Computed values

Crystal & Case & Method & Remark & Harmonic frequency [1/cm] \\
\hline
hydroxylated (101) face of α-cristobalite SiO$_2$ with 4.9 OH nm⁻² present as single silanols & band of the Si-O stretch of OH bonded to Si (mixed with the bend of OH bonded to Si; motion of the slab's own bonds; one mode per cell) at the reacting site after the step O-MoOCl3* + H2S → O-MoOCl2(SH)* + HCl (earlier: MoOCl4 binds at O-H and loses Cl as HCl), cell area 1.6 nm² & DFT (PBEsol) & such values missed their lab check in r2SCAN+rVV10; the product may have lower forms & 924 \\